First-principles data

Calculations on rubidium auride in Pm$\bar{3}$m with r2SCAN yield a melting temperature T$_{m}$ of 655.1 K, a VRH Poisson's ratio of 0.260, a polycrystalline longitudinal elastic wave velocity v$_{l}$ of 2.035 km s⁻¹, a speed of sound (shear waves, polycrystal) of 1.160 km s⁻¹ and a θ$_{D}$ from the mean sound velocity of 117.9 K. When it is measured, the melting point is 771 K.

Calculations on Ba$_{2}$YGaS$_{5}$ in Cmc2$_{1}$ with PBE yield a computed E$_{g}$ of 1.65 eV.

Calculations on HfZrO4 in R-3m with PBE yield a formation energy per atom of -3.43 eV/atom.

With PBEsol, we obtain for Li4MoH4 in I4/m a mean atomic volume of 9.4 Å³/atom.